DFT results

formula	space group	system	functional	remark	result
TiCoPtGa	I-4m2	-	SCAN+rVV10	-	density of states N(E) averaged over approximately EF ± 0.2 eV 0.228 states/eV per atom; ⟨vF⟩ 3.025 10⁵ m/s
(100)-oriented Pd8Au surface	I4/mmm	16.5 Å film	GGA-PBEsol	-	density of states N(E) averaged over approximately EF ± 0.2 eV 2.030 states/eV per atom
(100)-oriented TiV3 surface	P4/nmm	7.5 Å film	HSE	-	density of states N(E) averaged over approximately EF ± 0.2 eV 0.655 states/eV per atom
AgInBi	F-43m	-	GGA-PBEsol	doubtful	density of states N(E) averaged over approximately EF ± 0.2 eV 0.605 states/eV per atom; ⟨vF⟩ 8.203 10⁵ m/s
LaAu2GaSn	P4/nmm	(100) surface, 4.5 Å film	HISS+SOC	-	density of states N(E) averaged over approximately EF ± 0.2 eV 0.454 states/eV per atom
Ni3Si4	C2/m	(001) surface, 4.5 Å film	MS-PBEl	-	density of states N(E) averaged over approximately EF ± 0.2 eV 0.596 states/eV per atom
Ti8Zn	I4/mmm	-	HSE	-	density of states N(E) averaged over approximately EF ± 0.2 eV 0.648 states/eV per atom
Zr6CN2	P-31m	-	r²SCAN	-	density of states N(E) averaged over approximately EF ± 0.2 eV 0.925 states/eV per atom
Y5RhPd4	P4/mmm	-	r²SCAN	-	density of states N(E) averaged over approximately EF ± 0.2 eV 0.556 states/eV per atom
Ag2Cu3	-	slab cut parallel to the (101) plane, about 8 Å thick, with Ti for the outermost Ag	r²SCAN	-	density of states N(E) averaged over approximately EF ± 0.2 eV 0.565 states/eV per atom; electron spin polarization in an energy window around EF 28.95 %; largest atomic spin magnetic moment 1.157 μB
(001)-oriented TiPd2 surface	I4/mmm	12.9 Å film	HISS	-	density of states N(E) averaged over approximately EF ± 0.2 eV 0.634 states/eV per atom
(100)-oriented LaAg2Si2 surface	I4/mmm	8.5 Å film	HSE	-	density of states N(E) averaged over approximately EF ± 0.2 eV 0.387 states/eV per atom
(100)-oriented LaIrSn3 surface	I4mm	4.8 Å film	optPBE-vdW	-	density of states N(E) averaged over approximately EF ± 0.2 eV 0.885 states/eV per atom
(010)-oriented Mo2SiGe3 surface	Cm	9.8 Å film	HSE	-	density of states N(E) averaged over approximately EF ± 0.2 eV 0.393 states/eV per atom
(11-20)-oriented LaPtPdIn surface	P-6m2	4.6 Å film	HSE	-	density of states N(E) averaged over approximately EF ± 0.2 eV 0.378 states/eV per atom
(100)-oriented ScRhSi3 surface	Cmmm	3.9 Å film	HSE	-	density of states N(E) averaged over approximately EF ± 0.2 eV 0.440 states/eV per atom
Ca2Cu3Ga	P63/mmc	(10-10) surface, 4.6 Å film	HSE	-	density of states N(E) averaged over approximately EF ± 0.2 eV 0.517 states/eV per atom
NbMo2Al8	-	slab cut parallel to the (100) plane, about 14 Å thick (on the ordered crystal's own axes)	HISS	-	density of states N(E) averaged over approximately EF ± 0.2 eV 0.158 states/eV per atom
Au2Ag8Zn	C2/m	(001) surface, 12.3 Å film	DFT-LDA	-	density of states N(E) averaged over approximately EF ± 0.2 eV 0.272 states/eV per atom
(100)-oriented Au3Ag5 surface	I-4m2	8.1 Å film	r²SCAN	-	density of states N(E) averaged over approximately EF ± 0.2 eV 0.301 states/eV per atom
Zr2Co2Sn	P4/mbm	-	GGA-PBEsol	-	density of states N(E) averaged over approximately EF ± 0.2 eV 0.807 states/eV per atom
(10-10)-oriented FeAl6Ge2 surface	P-62m	17.5 Å film	WC	-	density of states N(E) averaged over approximately EF ± 0.2 eV 0.268 states/eV per atom
Hf2BN	Cmcm	-	HSE	-	density of states N(E) averaged over approximately EF ± 0.2 eV 0.231 states/eV per atom
(10-10)-oriented TiCoAl surface	P63/mmc	3.6 Å film	HSE	-	density of states N(E) averaged over approximately EF ± 0.2 eV 0.642 states/eV per atom
(110)-oriented CrTi2Te4 surface	C2/m	7.2 Å film	r²SCAN	-	density of states N(E) averaged over approximately EF ± 0.2 eV 0.423 states/eV per atom; electron spin polarization in an energy window around EF 95.89 %; largest atomic spin magnetic moment 3.751 μB
(100)-oriented LaAu2ZnAl surface	I-4m2	6.3 Å film	HSE	-	density of states N(E) averaged over approximately EF ± 0.2 eV 0.536 states/eV per atom
CrPd8	I4/mmm	-	r²SCAN	not the ground state	density of states N(E) averaged over approximately EF ± 0.2 eV 1.468 states/eV per atom; electron spin polarization in an energy window around EF 45.70 %; Hill-averaged shear modulus GH 47.65 GPa; VRH-averaged elastic modulus E 131.1 GPa; C11 258.1 GPa; C12 115.8 GPa
TmHg	Pm-3m	-	HSE	-	density of states N(E) averaged over approximately EF ± 0.2 eV 2.439 states/eV per atom; electron spin polarization in an energy window around EF -83.57 %; largest atomic spin magnetic moment 1.530 μB
(100)-oriented Nb8Ni surface	I4/mmm	14.3 Å film	r²SCAN+rVV10	-	density of states N(E) averaged over approximately EF ± 0.2 eV 1.070 states/eV per atom
Ca4S3	R-3m	-	GGA-PBEsol	-	density of states N(E) averaged over approximately EF ± 0.2 eV 0.257 states/eV per atom; Hill-averaged shear modulus GH 26.81 GPa; VRH-averaged elastic modulus E 67.40 GPa; C11 87.36 GPa; C12 27.71 GPa; C13 24.75 GPa
(110)-oriented MgAu7Al2 surface	I4/mmm	4.3 Å film	HSE	doubtful	density of states N(E) averaged over approximately EF ± 0.2 eV 0.353 states/eV per atom
Sc3Ta2NbC6	-	slab cut parallel to the (010) plane, about 14 Å thick ({11-20} on the underlying hexagonal axes), with Zr for the outermost Sc	HISS	-	density of states N(E) averaged over approximately EF ± 0.2 eV 0.163 states/eV per atom